Computed values

Formula	Symmetry	Functional	Néel temperature T_N with the 4f magnetic moments neglected [K]	Molecular-field ordering temperature without the contribution of the 4f moments [K]	Curie-Weiss temperature Θ_CW (4f moments not included) [K]	Spin-wave bandwidth [meV]	Maximum magnon propagation speed [km/s]
Ba2NdMoO6	C2/m	r²SCAN+U	28	49	-46	27	17